Simulation summary

LDA + Landauer transport run on the hcp Ti(0001) / bcc Mo(110) junction, listed from the bottom up, matched at 14:15 surface cells, strained by up to 0.7%, close-packed rows parallel (remark: the same calculation in r2SCAN missed its lab check; an idealized interface; may not be converged; its magnetic state is unsure) finished: specific resistance = 2.33 fΩ m², R̄ (incident from bottom Ti) = 59.8 %, mean electron reflection probability for incidence from the upper Mo = 76.1 %, area-normalised Landauer conductance, G/A = 0.2910 ×10¹⁵ S/m²
LAK + Landauer transport run on bcc W(110) / MnP-type PtSi(010) junction, listed from the bottom up, matched at 14:3 surface cells, strained by up to 1.8%, each crystal's close-packed rows turned from the last one's by 6° (remark: the same calculation in r2SCAN missed its lab check on sharp joins of pure metals; an idealized interface; a lower structure may exist) finished: specific resistance = 3.23 fΩ m², R̄ (incident from bottom W) = 72.4 %, R̄ for electrons incident from the upper PtSi = 53.8 %, area-normalised Landauer conductance, G/A = 0.1951 ×10¹⁵ S/m²
LAK + Landauer transport run on [1-210]-tilt symmetric grain boundary on (10-13) in hcp-Re (remark: the same calculation in r2SCAN missed its lab check) finished: specific resistance = 0.611 fΩ m², R̄ = 44.7 %, area-normalised Landauer conductance, G/A = 0.7312 ×10¹⁵ S/m²
PBEsol + Landauer transport run on the fcc Cu(111) / 2 atomic planes of hcp Ru(0001) / fcc Cu(111) junction, listed from the bottom up, coherent, strained by up to 6.5%, close-packed rows parallel, the two leads aligned (remark: the same calculation in r2SCAN missed its lab check on sharp joins of pure metals; an idealized interface; a layer is distorted or partly rebuilt) finished: specific resistance = 0.852 fΩ m², R̄ = 48.7 %, area-normalised Landauer conductance, G/A = 0.5719 ×10¹⁵ S/m²